First-principles data

## SnHgS2 (space group P3m1)
DFT-HSE06 results
remark: doubtful: two programs disagree under PBEsol
calculated smallest direct gap: 1.125 eV

## ScBiAs<sub>2</sub>O<sub>8</sub> (space group #30)
GW (G0W0 from r²SCAN) results
calculated E<sub>gap</sub>: 5.37 eV

## ZnAl<sub>2</sub>SeTe<sub>3</sub> (space group #1)
DFT-r2SCAN results
calculated smallest direct gap: 2.161 eV

## RbIrTe<sub>2</sub> (space group #194)
DFT-HSE06 results
calculated E<sub>gap</sub>: 1.46 eV

## Hf<sub>2</sub>Ti<sub>2</sub>O (space group #164)
DFT-PBEsol results
formation enthalpy: -0.97 eV/atom

## K<sub>2</sub>HfF<sub>4</sub>BrCl (space group #8), P = 1.5 GPa
SevenNet-0 (machine-learned potential) results
volume: 21.0 Å³ per atom

## MnZn2CoSe4 (space group P-42m)
PBEsol+SOC results
total magnetic moment per atom: 0.94 μB per atom

## Nb<sub>2</sub>SnSSe<sub>5</sub> (space group #156)
rVV10 results
volume: 23.7 Å³ per atom